| compound | symmetry | system | functional | result |
|---|---|---|---|---|
| TaN (tantalum(III) nitride) | P-6m2 | WC-type, uniaxial tension along [0001], other stress components relaxed | DFT (r2SCAN) | ε_trans along [2-1-10] at ε_axial = +1% -0.2 %; ε_trans along [2-1-10] at ε_axial = +2.5% -0.4 %; ε_trans along [2-1-10] at ε_axial = +5% -0.7 %; ε_trans along [2-1-10] at ε_axial = +7.5% -1.0 %; ε_trans along [2-1-10] at ε_axial = +10% -1.3 %; ε_trans along [2-1-10] at ε_axial = +12.5% -1.5 % |
| GaN (gallium mononitride) | P63mc | wurtzite, [0001] tension at a fixed hydrostatic pressure of 8 GPa, other stress components relaxed, stress and strain relative to the hydrostatic state | DFT (r2SCAN) | ε_trans along [2-1-10] at ε_axial = +1% -0.2 %; ε_trans along [2-1-10] at ε_axial = +2.5% -0.5 %; ε_trans along [2-1-10] at ε_axial = +5% -1.0 %; ε_trans along [2-1-10] at ε_axial = +7.5% -1.3 %; ε_trans along [2-1-10] at ε_axial = +10% -1.6 %; ε_trans along [2-1-10] at ε_axial = +12.5% -1.7 % |
| LiNbO3 (lithium metaniobate) | R3c | LiNbO3-type crystal, [10-10] compressive loading, cell otherwise free to relax | DFT (r2SCAN) | lateral strain ε_lat parallel to [-12-10] at 0.8% axial shortening 0.2 %; lateral strain ε_lat parallel to [-12-10] at 2% axial shortening 0.5 %; lateral strain ε_lat parallel to [-12-10] at 4% axial shortening 0.9 %; lateral strain ε_lat parallel to [-12-10] at 6% axial shortening 1.3 %; lateral strain ε_lat parallel to [-12-10] at 8% axial shortening 1.7 %; lateral strain ε_lat parallel to [-12-10] at 10% axial shortening 2.0 % |
| Ir (iridium) | Fm-3m | [110] tensile deformation with full transverse and shear relaxation | DFT (r2SCAN) | lateral strain normal to both the tensile axis and [001] at 1% elongation -0.1 %; lateral strain normal to both the tensile axis and [001] at 2.5% elongation -0.3 %; lateral strain normal to both the tensile axis and [001] at 5% elongation -0.6 %; lateral strain normal to both the tensile axis and [001] at 7.5% elongation -0.9 % |